Computed values

## In/Ta co-substituted Pca2₁ ZrO2 (In on 12.5% of cation sites, Ta on 12.5% of cation sites), σ = 0, Zr24In4Ta4O64 SQS (one configuration), monodomain, direction 1 = longest axis, direction 3 = +P defined from the fluorite structure
DFT-LDA results
remark: not checked against measurements
stiffness tensor element c44: 84 GPa
stiffness tensor element c55: 85 GPa
stiffness tensor element c66: 122 GPa

## polar orthorhombic (Pca21) ZrO2 with La on 6.25% of the cation sites and compensating vacancies on 1.56% of the O sites, (111) layer strained biaxially by -1%, random alloy modelled by a single Zr30La2O63 SQS, no domain walls, long axis as 1 and polarization direction as 3, fluorite taken as the nonpolar reference
DFT (PBEsol) results
remark: not checked against measurements
stiffness tensor element c44: 78 GPa
stiffness tensor element c55: 75 GPa
stiffness tensor element c66: 105 GPa

## polar orthorhombic (Pca21) Hf0.5Zr0.5O2 with Fe on 6.25% of the cation sites and compensating vacancies on 1.56% of the O sites, σ = 0, Hf15Zr15Fe2O63 SQS (one configuration), monodomain, direction 1 = longest axis, direction 3 = +P defined from the fluorite structure
DFT (r2SCAN) results
remark: not checked against measurements
stiffness tensor element c44: 79 GPa
stiffness tensor element c55: 72 GPa
stiffness tensor element c66: 111 GPa

## La/Ta co-substituted Pca2₁ ZrO2 (La on 6.25% of cation sites, Ta on 6.25% of cation sites), σ = 0, Zr28La2Ta2O64 SQS (one configuration), monodomain, direction 1 = longest axis, direction 3 = +P defined from the fluorite structure
DFT (PBEsol) results
remark: not checked against measurements
stiffness tensor element c44: 78 GPa
stiffness tensor element c55: 76 GPa
stiffness tensor element c66: 111 GPa

## polar orthorhombic (Pca21) HfO2 with Si on 6.25% of the cation sites, (001) film at 0% biaxial strain, one quasi-random Hf30Si2O64 cell, single domain, axis 1 the long one and 3 along the polarization as counted from fluorite
DFT (PBEsol) results
remark: not checked against measurements
stiffness tensor element c44: 81 GPa
stiffness tensor element c55: 49 GPa
stiffness tensor element c66: 97 GPa

## polar orthorhombic (Pca21) Hf0.5Zr0.5O2 with Al on 6.25% of the cation sites and compensating vacancies on 1.56% of the O sites, (001) layer strained biaxially by 0%, random alloy modelled by a single Hf15Zr15Al2O63 SQS, no domain walls, long axis as 1 and polarization direction as 3, fluorite taken as the nonpolar reference
DFT (PBEsol) results
remark: not checked against measurements
stiffness tensor element c44: 63 GPa
stiffness tensor element c55: 53 GPa
stiffness tensor element c66: 96 GPa

## polar o-ZrO2 (Pca2_1) with a cation sublattice that is 6.25% Mo and 3.12% vacant, the vacancies compensating the Mo, σ = 0, Zr29Mo2O64 SQS (one configuration), monodomain, direction 1 = longest axis, direction 3 = +P defined from the fluorite structure
DFT-LDA results
remark: not checked against measurements
stiffness tensor element c44: 81 GPa
stiffness tensor element c55: 86 GPa
stiffness tensor element c66: 120 GPa

## Pca2_1 HfO2:(Al,Ce) with 6.25% Al and 3.12% Ce on the cation sublattice and 1.56% charge-compensating V_O on the O sublattice, σ = 0, Hf29Al2CeO63 SQS (one configuration), monodomain, direction 1 = longest axis, direction 3 = +P defined from the fluorite structure
DFT (r2SCAN) results
remark: not checked against measurements
stiffness tensor element c44: 86 GPa
stiffness tensor element c55: 67 GPa
stiffness tensor element c66: 113 GPa